crystal  symmetry  system  functional  remark  result  observed
zinc-blende InAs  F-43m  Sn on As's site  r2SCAN+rVV10 with HSE06 band edges  a charge may not be stable; this method missed its lab check  lowest stable net charge -1 e  -
surface reaction Al(N(CH3)2)3(ads) + TiCl4(ads) → Al(N(CH3)2)3Cl(ads) + TiCl3(ads) on Al-terminated Al3Ti(110)  -  -  harmonic transition-state theory on rev-vdW-DF2  this method missed its lab check on barriers  log10 k_fwd (s⁻¹ per site, unit coverages) at 200 °C -0.2; log10 k_fwd (s⁻¹ per site, unit coverages) at 300 °C 2.2; log10 k_fwd (s⁻¹ per site, unit coverages) at 400 °C 3.9; log10 of the reverse rate constant in s⁻¹ at 300 °C, per site at unit coverages 7.7  -
the aqueous cleavage of the Si-O bond of Si(OH)F2-OSi(OH)3 (a cluster model of SiO2) by F⁻  -  3 further explicit waters, etchant at 1 mol/L, associative path  r2SCAN-D4/SMD//B3LYP-D4  this method missed its lab check; the change with temperature is unreliable  base-10 logarithm of the per-bond Eyring rate in s⁻¹ at 80 °C and an etchant concentration of 1 mol L⁻¹ 3.6  -
homogeneous gas-phase protolytic reaction between TaCl5 and CH3OH producing Ta(CH3O)Cl4 and HCl  -  -  transition-state theory with Eckart tunneling on CCSD(T)//ωB97X-D3(BJ)  the same calculation in ωB97M-V missed its lab check on rates; overstated, as the saddle lies below the reactants; its basis overbinds saddles with such heavy atoms, so the barrier is probably too low  log10 of the high-pressure-limit rate constant (cm³ molecule⁻¹ s⁻¹) at 100 °C -12.3; log10 of the high-pressure-limit rate constant (cm³ molecule⁻¹ s⁻¹) at 200 °C -12.6; log10 of the high-pressure-limit rate constant (cm³ molecule⁻¹ s⁻¹) at 300 °C -12.8; log10 of the high-pressure-limit rate constant (cm³ molecule⁻¹ s⁻¹) at 400 °C -12.9  -
IrH(PF3)3* dissociation to Ir(PF3)3* + H* at the (111) surface of iridium  -  -  RPBE//rev-vdW-DF2  this method puts whole depositions too far uphill  surface reaction energy ΔE, each adsorbate in its own cell -0.40 eV  -
β-Si3N4  -  phosphorus–vacancy complex (P_Si–V_N), charge -1, spin 1/2, on the N site with 3 Si at a mean 1.74 Å, about C1 symmetry, nucleus: Si with 4 N at 1.71 to 1.74 Å, 3.03 Å from the atom with the most spin  r2SCAN on HSE06 geometries  this charge is never the stable one  N↑ − N↓ in the atom's Voronoi cell 0.012 electrons  -
free pair of neutral germanium and platinum atoms  -  lowest-energy electronic solution found, head-on encounter, energy as E_CM  scalar-relativistic r2SCAN  not checked against measurements; lacks spin-orbit coupling, which matters here  turning-point distance for a collision energy of 1 eV 1.690 angstrom; turning-point distance for a collision energy of 3 eV 1.645 angstrom; turning-point distance for a collision energy of 10 eV 1.535 angstrom; turning-point distance for a collision energy of 30 eV 1.369 angstrom; turning-point distance for a collision energy of 100 eV 1.139 angstrom; turning-point distance for a collision energy of 300 eV 0.908 angstrom  -
MeNH2 adsorbed on hydroxylated monoclinic HfO2(-111), with 2.3 terminal OH and 2.3 bridging OH per nm²  -  coverage 0.76 per nm², intact  HSE06-D3//r2SCAN+rVV10  not checked against measurements  binding energy to the surface (negative if bound) -1.59 eV  -
breakup of free C2H5⁺ into the CH2⁺ fragment ion and its neutral partner CH3  -  parent molecule: ethyl radical  ωB97M-V//ωB97X-D3(BJ)  not checked against measurements  dissociation energy at 0 K 6.56 eV  -
aqueous Ge-Si scission with F⁻ as the etching species (Ge(SiH3)(OH)2-SiH3 cluster for SiGe)  -  3 additional explicit H₂O, etchant at 1 mol L⁻¹, associative reaction path  r2SCAN-D4/SMD//B3LYP-D4  this method missed its lab check; ωB97M-V's barriers for Ge and SiGe are far above those from measured etch rates  Gibbs energy of activation at 25 °C taken as the largest increase from the reactants or any preceding minimum 118.3 kJ mol⁻¹; base-10 logarithm of the per-bond Eyring rate in s⁻¹ at 25 °C and an etchant concentration of 1 mol L⁻¹ -7.9  -
bond scission in adsorbed CCCC to give 2 C2* on Ru(0001)  -  -  rev-vdW-DF2  this method missed its lab check; the barrier may be too low, as DFT didn't follow the whole path  forward barrier E_a,fwd, referenced to the adsorbed reactant 1.25 eV  -
180° domain wall on (010) in ferroelectric orthorhombic Pca2_1 HfO2 with Gd substituted for Hf at the wall  -  with the tetragonal pattern reversed and the polar layers in register, which is locally Pbca, charge -1, defect at (0, 0, 0) of the non-polar parent's cell, one defect per 53 Å² of wall, wall moving with oxygen staying in its cation tetrahedron  r2SCAN+rVV10  not checked against measurements  E_b of the pristine domain wall (same wall area) 2.124 eV  -
TiN (100), bare  -  reaction Ru(tmm)(CO)3 → Ru(tmm)(CO)2* + CO* (Ru(tmm)(CO)3 = tricarbonyl(trimethylenemethane)ruthenium) at a full inhibitor layer of methanethiol (bound by MeSH → CH3S* + ½ H2; 6.2 per nm²), less one molecule per cell,, in-plane cell area 1.78 nm², pressure of the gas 10 Pa  transition-state theory on r2SCAN+rVV10  not checked against measurements; an unconfirmed saddle; other bonds change too; with estimated vibrations  lg(A/s⁻¹) for the forward reaction of the adsorbed reactant, T = 250 °C 11.3; common logarithm of the forward reaction rate coefficient (per second, from the adsorbed state) at 250 °C -11.6  -
B2 RhGa  Pm-3m  -  r2SCAN  -  lattice constant a 3.003 angstrom  a = 3.01 Å (CsCl type)
GaN(0001) with θ(OH) = 0.75 and θ(H2O) = 0.25 per top-layer Ga atom  -  reaction OH* + aniline → NHPh* + H2O, 1.05 nm² periodic slab model  r2SCAN+rVV10  this method missed its lab check on barriers; other bonds change too; the polar slab has an unscreened field; the slab has a lower form  surface reaction barrier starting from the adsorbed state 1.09 eV; apparent barrier (transition state vs. separated reactants) 0.35 eV  -
3C-SiC  -  fluorine at the carbon position, 3C polytype, charge +2, spin 1/2, about C3v symmetry, nucleus: C with 4 Si at 1.88 to 1.89 Å, 3.57 Å from the atom with the most spin, mean of 3 alike  PBEsol on HSE06 geometries  probably depends on the cell's size  carbon-13 contact hyperfine coupling 11.0 MHz; axial component b of the carbon-13 hyperfine tensor (A∥ = a + 2b) 0.06 MHz; N↑ − N↓ in the atom's Voronoi cell 0.002 electrons  -